Computed values

compound, symmetry, system, method, remark, result
molybdenum disilicide (MoSi₂), I4/mmm, migration of the Re interstitial, r²SCAN, not checked against measurements, "E_m in the (001) plane 1.46 eV; 3D migration barrier 2.37 eV; E_int − E_min, with E_int for the true interstitial and E_min for the lowest-energy form, on a host site 0.12 eV; direct interstitial hopping barrier (no intermediate substitutional configuration) 1.34 eV"
[B(C₆H₅O₇)(OH)]− in water, -, "tetrahedral, singlet, ligand bound by 1 alcohol O and 2 carboxyl O, protonated at carboxyl O; ligand, in any protonation state: citrate", B3LYP-D4/C-PCM with no outer waters, -, oxygen–hydrogen bond length for the most positive hydrogen 0.968 Å; zero-point energy 364.8 kJ/mol; co-ordination number of the boron centre 4
the reaction SiH3CH3* → SiH2CH3* + H* on Si-terminated NbSi2(10-12) precovered with 7.8 CH3O per nm², -, 1.53 nm² cell, RPBE//rev-vdW-DF2, "the surface itself rearranges; an adsorbed state may be short-lived; the layer rearranges into a higher form than its reference, and a lower one may exist; the barrier may be far too high, as the top wasn't joined to the reactant; no saddle, as the path falls straight to the products; the reactant is unbound in this method, so this means little", E_max(proposed path) − E(adsorbed reactant) 2.13 eV
silicon (Si), Fd-3m, "Tl on Si's site at the 90° Shockley partial, Burgers vector 1/6⟨112⟩, line along ⟨110⟩, glide plane (111), core structure: glide set, with the double-period reconstruction, one defect per 15.4 Å of line", dielectric-dependent r2SCAN hybrid on r2SCAN geometries, the same calculation in r2SCAN missed its lab check, binding energy to the dislocation in charge state -1 (positive = attractive) 0.79 eV